Calculated properties

r2SCAN+rVV10 predicts that hexagonal BaBe4SnO7 (P6_3mc, No. 186) has a volume of 9.4 Å³/atom.